Calculated properties

orthorhombic CuS3SrY [Cmcm, no. 63], neutral Sr-on-Y antisite defect (Sr_Y), 36-atom supercell
functional: DFT (r2SCAN)
mean radial displacement of the defect's first coordination shell (positive outward): 0.122 Å
maximum displacement of a host atom from its unrelaxed position: 0.154 Å